antipolar orthorhombic (Pbca) HfO2 with N on 1.56% of the anion sites and F on 1.56% of the anion sites (Hf32O62NF cell at its equilibrium lattice parameters) was studied in LDA (remark: not checked against measurements), where its smallest of the three pseudocubic lattice parameters equals 4.954 Å, its pseudocubic lattice parameter bpc, with apc ≤ bpc ≤ cpc equals 5.010 Å and its longest pseudocubic lattice parameter equals 5.176 Å.

Within r²SCAN+rVV10, a gain peak (mostly the symmetric C-H stretch of CH3 bonded to C; the higher in wavenumber of 2 such) in the infrared difference spectrum (after less before, reacting groups only, field normal to the surface, 20 cm-1 line width) of the step O-H* + GaEt3 → O-GaEt2* + C2H6 on hydroxylated (-111) surface of monoclinic HfO2 with 2.3 terminal OH/nm² and 2.3 bridging OH/nm² (computational cell 1.3 nm² in area) (remark: such values missed their lab check in r2SCAN+rVV10; the product may have lower forms) is found to have a harmonic wavenumber of 2995 cm^-1.

The reaction Ga(CH3)2* + H* → GaCH3* + CH4(g) (elimination from an adsorbed fragment; the group's CH3 leaves with the other site's H, and its Ga atom bonds to that site) at neighbouring atoms of two dimers in one row (Si-Ga(CH3)2 and Si-H) on otherwise passivated Si(001)-(2×1):H surface (simulation box cross-sectional area: 2.36 nm2) was studied in r²SCAN+rVV10 (remark: its k-points omit Γ, so the gap may be too wide), where its computed thin-slab Eg including surface states prior to reaction equals 1.97 eV, its computed band gap of the thin slab at the transition state (surface states included) equals 1.78 eV and its computed energy gap of the reacted thin slab including surface states once any gaseous product has left equals 1.90 eV.

Within LAK on r²SCAN geometries, an O atom (bonded to 3 Ga at 1.86 to 2.00 Å) in amorphous In-Ga-Zn oxide (In:Ga:Zn = 1:3:6) (defect-free, quenched sample 5) (remark: such values missed their lab check; a learned potential made the glass) is found to have an electric quadrupole coupling constant C_Q of the O-17 nucleus of 3.54 MHz.

An N atom (in a molecule with no bond to the surface; bonded to 2 C and Si; accepting an H bond from O) of intact adsorbed SiH3(NiPr2) on amorphous InGaZnO4 with 6.9 OH groups/nm² (coverage 0.86 × 10¹⁴ cm⁻²) was studied in HSE06 ΔSCF on r²SCAN+rVV10 geometries (remark: not checked against measurements; one small patch, and a learned potential made the glass; the surface is metastable, as it has a lower form), where its ΔEB(N 1s) relative to gaseous SiH3(NiPr2) (reference N bound to 2 C and Si) equals -0.24 eV.

Within rev-vdW-DF2, the band of the Si-O stretch of O bonded to In and Si (one mode per cell) at the reacting site before the step In-O-H* + HfCl4 → In-O-HfCl3* + HCl (earlier: InMe3 binds at O-H and loses Me as CH4, then H2O replaces the grafted group's Me with OH, releasing CH4 (twice)) on hydroxylated α-cristobalite SiO2(101) (single silanols, 4.9 OH/nm²) (computational cell 1.6 nm² in area) (remark: not checked against measurements) is found to have an infrared intensity per cell for polarization perpendicular to the surface of 190 km/mol.

Within RPBE, Cl in fcc Rh: grain-boundary diffusion, Σ9 (221)[1-10] symmetric tilt (remark: the same calculation in r2SCAN missed its lab check) is found to have an energy of substitutional Cl above the most favourable Cl configuration there of 0.00 eV, an energy of the Cl–vacancy pair on the Rh lattice sites above the Cl ground-state configuration there of 0.39 eV and a Cl interstitial(cy) energy relative to the Cl ground-state configuration there of 0.66 eV.

the reaction N2H4* + I* → NH2NH* + HI* on N-terminated ε-TaN(10-11) was studied in r²SCAN+rVV10//rev-vdW-DF2 (remark: the same calculation in rev-vdW-DF2 missed its lab check), where its activation energy Ea (reference: reactants adsorbed separately) equals 1.72 eV.